Calculated properties

Within BEEF-vdW, NbPtS2Se2 (space group P-3m1) (remark: doubtful: it relaxed to a cell whose proportions differ from the given one's by over 8%) is found to have a density of states within about 0.2 eV of the Fermi level of 0.505 states/eV per atom, a shear modulus (Hill average) of 13.25 GPa, a Young's modulus (Hill average) of 33.27 GPa, an elastic constant C11 of 104.0 GPa, an elastic constant C12 of 28.70 GPa and an elastic constant C13 of 5.59 GPa.
Within GGA-PBEsol, Cd2OSe (space group Pnma) (remark: without LO-TO splitting) is found to have a top optical phonon of 477 cm-1.
Ca2RuGa3 (space group R-3m) was studied in optB88-vdW, where its density of states within about 0.4 eV of the Fermi level equals 0.612 states/eV per atom.
Y2C3N6 (space group C2/m) was studied in LC-ωPBE, where its volume equals 12.6 Å³/atom.
Within PET-OMat-S+D3(BJ) (machine-learned potential), Na5CuSb2 (space group R-3m) is found to have a volume of 25.2 Å³/atom.
Within DD-PBE0+SOC, Ga4TeSeS2 (space group Cm) is found to have a calculated band gap of 1.80 eV.
PtMn (space group P4/mmm) was studied in SCAN, where its density of states within about 0.4 eV of the Fermi level equals 0.343 states/eV per atom and its largest spin moment on one atom equals 4.021 μB. When it is measured, the ordered moment is 4.3 μB (tetragonal, for Mn, 290 K).
gold (space group Fm-3m) (ε = +3% along [001], all other strain components zero) was studied in GGA-PBEsol, where its density of states within about 0.2 eV of the Fermi level equals 0.291 states/eV per atom, its mean Fermi velocity equals 13.24 10⁵ m/s, its Drude plasma energy (mean over directions) equals 8.797 eV, its Drude plasma energy (in the basal plane) equals 8.798 eV, its Drude plasma energy (along c) equals 8.795 eV and its resistivity times mean free path, ρλ (mean over directions) equals 8.524 10⁻¹⁶ Ω m². In experiments on unstrained Au (Fm-3m), the plasma energy is 9.1 eV (Drude plasma energy), the plasma energy is 8.6 eV (Drude fit to optical data) and the plasma energy is 9.1 eV (Drude model parameter).